Calculated properties

r²SCAN predicts that LaNdZr2O7 in Imma has a zirconium 4d occupation number per atom of 1.7, a centroid of the occupied Zr 4d PDOS (E_VBM = 0) of -2.74 eV, an oxygen 2p occupation number per atom of 4.9 and a centroid of the occupied O 2p PDOS (E_VBM = 0) of -1.70 eV.
r²SCAN gives WVTi in Imma a titanium 3d occupation number per atom of 2.8, an EF-referenced center of mass of the occupied Ti 3d partial DOS of -0.93 eV, a vanadium 3d occupation number per atom of 4.0, an EF-referenced center of mass of the occupied V 3d partial DOS of -1.24 eV, a tungsten 5d occupation number per atom of 5.2 and an EF-referenced center of mass of the occupied W 5d partial DOS of -1.98 eV.
r²SCAN gives PdCoLa₄ in C2/c a palladium 4d occupation number per atom of 9.2 and an EF-referenced center of mass of the occupied Pd 4d partial DOS of -3.60 eV.
r2SCAN+rVV10 predicts that NH₄AlI₄ in I4₁/a has a nitrogen 2p occupation number per atom of 4.2, a centroid of the occupied N 2p PDOS (E_VBM = 0) of -8.91 eV, a hydrogen 1s occupation number per atom of 0.5, a centroid of the occupied H 1s PDOS (E_VBM = 0) of -8.91 eV, an aluminum 3p occupation number per atom of 1.7 and a centroid of the occupied Al 3p PDOS (E_VBM = 0) of -5.26 eV.
r²SCAN gives SnRhMgSc in F4̄3m a tin 5p occupation number per atom of 3.5 and a centroid of the occupied Sn 5p PDOS (E_VBM = 0) of -3.39 eV.
r2SCAN+rVV10 gives La2GeS in I41/amd a lanthanum 5d occupation number per atom of 2.0, a lanthanum 4f occupation number per atom of 0.1, an EF-referenced center of mass of the occupied La 4f partial DOS of -1.60 eV, a germanium 4s occupation number per atom of 1.4, an EF-referenced center of mass of the occupied Ge 4s partial DOS of -7.28 eV and a germanium 4p occupation number per atom of 3.0.
r2SCAN+rVV10 gives C₆H₂₀N₆O₈Pt in P1̄ a nitrogen 2p occupation number per atom of 3.1, a centroid of the occupied N 2p PDOS (E_VBM = 0) of -6.44 eV, a hydrogen 1s occupation number per atom of 0.5 and a centroid of the occupied H 1s PDOS (E_VBM = 0) of -5.40 eV.
r²SCAN predicts that Sr2Mn2OSe2F2 in I4/mmm has a fluorine 2p occupation number per atom of 5.8 and a centroid of the occupied F 2p PDOS (E_VBM = 0) of -5.96 eV.
r²SCAN predicts that AuRhSb₄ in P2₁/c has an antimony 5p occupation number per atom of 3.3 and an EF-referenced center of mass of the occupied Sb 5p partial DOS of -3.13 eV.
r2SCAN+U gives TlMnF₄·H₂O in C2/c an oxygen 2p occupation number per atom of 5.0, a centroid of the occupied O 2p PDOS (E_VBM = 0) of -4.38 eV, a hydrogen 1s occupation number per atom of 0.3, a centroid of the occupied H 1s PDOS (E_VBM = 0) of -7.44 eV, a fluorine 2p occupation number per atom of 5.6 and a centroid of the occupied F 2p PDOS (E_VBM = 0) of -3.77 eV.
r²SCAN gives Zr6Ge2B in P-62m a zirconium 4d occupation number per atom of 3.0, an EF-referenced center of mass of the occupied Zr 4d partial DOS of -1.45 eV, a germanium 4s occupation number per atom of 1.3, an EF-referenced center of mass of the occupied Ge 4s partial DOS of -8.63 eV, a germanium 4p occupation number per atom of 3.1 and an EF-referenced center of mass of the occupied Ge 4p partial DOS of -2.51 eV.
r²SCAN predicts that Rh₅WSc₂B₂ in P4/mbm has a boron 2p occupation number per atom of 2.5 and an EF-referenced center of mass of the occupied B 2p partial DOS of -4.80 eV.
r²SCAN predicts that Al₃Zn₄Ca₂ in Cmce has a zinc 3d occupation number per atom of 10, an EF-referenced center of mass of the occupied Zn 3d partial DOS of -7.58 eV, an aluminum 3p occupation number per atom of 3.2 and an EF-referenced center of mass of the occupied Al 3p partial DOS of -2.83 eV.
r²SCAN predicts that Sn₂Ag₂Mg₂Y in R3̄m has an yttrium 4d occupation number per atom of 2.2, an EF-referenced center of mass of the occupied Y 4d partial DOS of -2.27 eV, a silver 4d occupation number per atom of 9.8, an EF-referenced center of mass of the occupied Ag 4d partial DOS of -5.60 eV, a tin 5s occupation number per atom of 1.5 and an EF-referenced center of mass of the occupied Sn 5s partial DOS of -7.82 eV.
r²SCAN gives Pd₃EuB in Pm3̄m a boron 2p occupation number per atom of 2.5 and an EF-referenced center of mass of the occupied B 2p partial DOS of -4.18 eV.
r²SCAN gives Al₃Ni₁₂As in P4/mmm an arsenic 4p occupation number per atom of 3.7 and an EF-referenced center of mass of the occupied As 4p partial DOS of -5.78 eV.
r²SCAN predicts that In₃La₈ in C2/m has an indium 5p occupation number per atom of 2.0 and an EF-referenced center of mass of the occupied In 5p partial DOS of -1.33 eV.
r²SCAN predicts that SnCuRhMn in F4̄3m has a tin 5s occupation number per atom of 1.4, an EF-referenced center of mass of the occupied Sn 5s partial DOS of -8.70 eV, a tin 5p occupation number per atom of 3.2 and an EF-referenced center of mass of the occupied Sn 5p partial DOS of -4.11 eV.
r²SCAN gives GaPt₂LaSi in P4/nmm a lanthanum 5d occupation number per atom of 2.1, an EF-referenced center of mass of the occupied La 5d partial DOS of -2.86 eV, a lanthanum 4f occupation number per atom of 0.2, an EF-referenced center of mass of the occupied La 4f partial DOS of -2.15 eV, a platinum 5d occupation number per atom of 8.9 and an EF-referenced center of mass of the occupied Pt 5d partial DOS of -3.92 eV.
r²SCAN predicts that GaNi₅P₂ in Immm has a nickel 3d occupation number per atom of 8.8, an EF-referenced center of mass of the occupied Ni 3d partial DOS of -2.36 eV, a gallium 4s occupation number per atom of 1.4, an EF-referenced center of mass of the occupied Ga 4s partial DOS of -7.24 eV, a gallium 4p occupation number per atom of 2.4 and an EF-referenced center of mass of the occupied Ga 4p partial DOS of -4.07 eV.
r2SCAN+U gives MoO₅P in P1̄ a molybdenum 4d occupation number per atom of 3.5, a centroid of the occupied Mo 4d PDOS (E_VBM = 0) of -4.90 eV, a phosphorus 3p occupation number per atom of 1.0, a centroid of the occupied P 3p PDOS (E_VBM = 0) of -6.35 eV, an oxygen 2p occupation number per atom of 4.9 and a centroid of the occupied O 2p PDOS (E_VBM = 0) of -4.10 eV.
r²SCAN predicts that Cr4GeSiC2 in P-6m2 has a silicon 3p occupation number per atom of 2.7, an EF-referenced center of mass of the occupied Si 3p partial DOS of -3.99 eV, a carbon 2p occupation number per atom of 3.3 and an EF-referenced center of mass of the occupied C 2p partial DOS of -4.74 eV.
r²SCAN gives Y2Pt3AuGe4 in P-4m2 a germanium 4s occupation number per atom of 1.4, an EF-referenced center of mass of the occupied Ge 4s partial DOS of -9.49 eV, a germanium 4p occupation number per atom of 2.9 and an EF-referenced center of mass of the occupied Ge 4p partial DOS of -4.10 eV.
r²SCAN predicts that HfTi3In4 in Pmma has a hafnium 5d occupation number per atom of 3.2, an EF-referenced center of mass of the occupied Hf 5d partial DOS of -2.06 eV, a titanium 3d occupation number per atom of 2.9, an EF-referenced center of mass of the occupied Ti 3d partial DOS of -1.53 eV, an indium 5s occupation number per atom of 1.1 and an EF-referenced center of mass of the occupied In 5s partial DOS of -6.48 eV.
r2SCAN+rVV10 predicts that C₁₃H₁₈N₂O₆ in P1̄ has a carbon 2p occupation number per atom of 2.6, a centroid of the occupied C 2p PDOS (E_VBM = 0) of -5.28 eV, a hydrogen 1s occupation number per atom of 0.6, a centroid of the occupied H 1s PDOS (E_VBM = 0) of -6.17 eV, an oxygen 2p occupation number per atom of 4.7 and a centroid of the occupied O 2p PDOS (E_VBM = 0) of -4.20 eV.
r²SCAN gives Pd₅NiMn₄ in C2/m a manganese 3d occupation number per atom of 5.4, an EF-referenced center of mass of the occupied Mn 3d partial DOS of -3.20 eV, a nickel 3d occupation number per atom of 8.9, an EF-referenced center of mass of the occupied Ni 3d partial DOS of -1.15 eV, a palladium 4d occupation number per atom of 9.4 and an EF-referenced center of mass of the occupied Pd 4d partial DOS of -3.07 eV.
r²SCAN gives PtAu2Ga6 in Immm a platinum 5d occupation number per atom of 8.9, an EF-referenced center of mass of the occupied Pt 5d partial DOS of -4.11 eV, a gold 5d occupation number per atom of 9.5, an EF-referenced center of mass of the occupied Au 5d partial DOS of -5.70 eV, a gallium 4s occupation number per atom of 1.2 and an EF-referenced center of mass of the occupied Ga 4s partial DOS of -6.45 eV.
r2SCAN+rVV10 predicts that K2PaNpS4 in P2/m has a neptunium 5f occupation number per atom of 4.2, an EF-referenced center of mass of the occupied Np 5f partial DOS of -1.20 eV, a sulfur 3p occupation number per atom of 4.7 and an EF-referenced center of mass of the occupied S 3p partial DOS of -4.07 eV.
r²SCAN gives ThCr2Si2-type RbCo2Se2 in I4/mmm a rubidium 4p occupation number per atom of 6.0, a centroid of the occupied Rb 4p PDOS (E_VBM = 0) of -12.39 eV, a cobalt 3d occupation number per atom of 7.7, a centroid of the occupied Co 3d PDOS (E_VBM = 0) of -2.64 eV, a selenium 4p occupation number per atom of 4.9 and a centroid of the occupied Se 4p PDOS (E_VBM = 0) of -4.13 eV.
r²SCAN predicts that Ni₂MnLa in R3̄m has a nickel 3d occupation number per atom of 8.9 and an EF-referenced center of mass of the occupied Ni 3d partial DOS of -1.86 eV.
r²SCAN gives Ta₂La₂O₅Se₂ in I4/mmm a lanthanum 5d occupation number per atom of 1.4, an EF-referenced center of mass of the occupied La 5d partial DOS of -5.28 eV, a lanthanum 4f occupation number per atom of 0.3, an EF-referenced center of mass of the occupied La 4f partial DOS of -3.67 eV, a tantalum 5d occupation number per atom of 2.7 and an EF-referenced center of mass of the occupied Ta 5d partial DOS of -5.61 eV.
r²SCAN gives CoBaGe in C2/m a germanium 4p occupation number per atom of 3.7 and an EF-referenced center of mass of the occupied Ge 4p partial DOS of -2.27 eV.